Computed values

Calculations on NpSn2F8 (C2/m) with r²SCAN+rVV10 yield an electron effective mass of 33.00 m₀. Calculations on ZrCoIrIn (F-43m) with r2SCAN meta-GGA yield a largest on-site spin moment (sphere-integrated) of 1.60 μ_B.